First-principles data

When the (100) face of Ru1 Zn3 (space group I4/mmm, No. 139) (thickness t = 7.4 Å) is calculated with PET-MAD-S 1.6 (machine-learned potential), the surface formation energy is 1.75 J m⁻². When the (010) face of Cs2 Na1 O4 V1 (space group P2₁/m, No. 11) (thickness t = 12.3 Å) is calculated with r2SCAN+D3(BJ) (remark: doubtful: it includes the strain energy of another functional's geometry), the surface formation energy is 0.46 J m⁻². When the (010) face of B3 W2 (space group Imm2, No. 44) (thickness t = 12.3 Å) is calculated with HSE06 hybrid DFT (remark: doubtful: it includes the strain energy of another functional's geometry), the surface formation energy is 3.76 J m⁻². When the (101̄0) face of N3 Y2 Zr1 (space group P3̄m1, No. 164) (thickness t = 11.6 Å) is calculated with DFT-LDA (remark: doubtful: it includes the strain energy of another functional's geometry), the surface formation energy is 2.60 J m⁻².